Simulation summary

According to N12, Ca2Mn2CuNiAs4 (space group I212121) (remark: doubtful: it includes the strain energy of another functional's geometry) has an energy of mixing from Ca2Cu3NiAs4 and Ca2Mn3NiAs4 in the P-4m2 structure of -39.51 meV/atom.